Computed values

## trigonal In2AlAs3 (#156), neutral vacant As site (next to 4 In), calculated in a cell of 24 atoms
PBE results
average outward breathing displacement of the defect's nearest neighbours: -0.238 angstrom
largest displacement of a host atom: 0.662 angstrom

## orthorhombic Mo2WAl (#44)
r2SCAN results
volume per atom: 15 Å3/atom